PBE+D3(BJ) gives Cd substituting for Al in Al2AsP in P-4m2 (1 of 16 replaced) (remark: doubtful: it includes the strain energy of another functional's geometry) a substitutional energy of 1.85 eV.

PBE predicts that Sn substituting for Si in epsilon-FeSi in P213 (1 in 16) has a length of lattice vector a of 4.523 angstrom, a mean distance between the dopant and its 13 nearest neighbours of 2.677 angstrom and a relative change in volume per atom of 3.996 %.

PBEsol gives Bi substituting for Ti in a sheet of S8SnTi3 (1 of 9 replaced) (remark: doubtful: it includes the strain energy of another functional's geometry) a substitutional energy of 3.83 eV.

HSE06@PBE predicts that alpha-quartz O2Si (10-10) in P3121 (t_film = 15.9 Å) has a theoretical band gap of 4.39 eV. In experiments on bulk O2Si (quartz, P3121), the band gap is 9.0 eV (approximate).

PET-MAD-S 1.6 (machine-learned potential) predicts that β-AlNi (110) (t_film = 12.3 Å) has a surface energy γ of 1.63 J/m^2.

r²SCAN predicts that Rb substituting for Ba in double perovskite Ba2MnMoO6 (Rb doping level: 12.5%) has a length of lattice vector a of 8.140 angstrom, a mean distance between the dopant and its 12 nearest neighbours of 2.924 angstrom and a relative change in volume per atom of -1.700 %.

r²SCAN predicts that Ag substituting for Ge in α-PbO2-type GeO2 (Ag doping level: 12.5%) has a cell spin magnetic moment of 0.999 μ_B and a largest single-site spin moment (m_max) of 0.363 μ_B.

PBEsol predicts that AlAs2Ga2P (010) in Imm2 (t_film = 17.8 Å) has a theoretical minimum direct band gap of 1.390 eV.

rSCAN predicts that the (11-20) surface of AgIn in P3m1 (6.2 Å film) (remark: doubtful: it includes the strain energy of another functional's geometry) has a surface energy γ of 0.46 J/m^2.

PBEsol gives AlGaS3 (010) in C2/m (t_film = 5.4 Å) (remark: doubtful: the cells may differ in a second way, such as a distortion that only some of them made, so their differences needn't come from the stated change) a VBM depth below vacuum of 6.01 eV.

r2SCAN+D3(BJ) gives Al3AsIn3P5 in Cm (remark: doubtful: it includes the strain energy of another functional's geometry) an E_form of -0.52 eV/atom.

LDA predicts that FeKSe2 (001) in C2/c (t_film = 5.2 Å) (remark: not the ground state) has a density of states N(E) averaged over approximately EF ± 0.2 eV of 0.816 states/eV per atom, a near-EF spin polarization of -50.90 % and a largest single-site spin moment (m_max) of 2.286 μ_B.

PBEsol gives FeCo4Ni3 in P3m1 a length of lattice vector a of 2.452 angstrom and a lattice parameter c of 16.05 angstrom.

PBE+D3(BJ) gives a sheet of NbWSe3S in Cm (2 layers) a cleaving energy of 0.64 J/m^2.

PBE gives Rh (001) in Fm-3m (t_film = 20.9 Å) a density of states N(E) averaged over approximately EF ± 0.2 eV of 1.377 states/eV per atom.

PBEsol gives NbTaTe8 in P422 (remark: doubtful: the cell and its end members may not have kept one structure) a ΔE_mix vs. P4/mcc NbTe4 and P4/mcc TaTe4 of -0.849 meV atom⁻¹.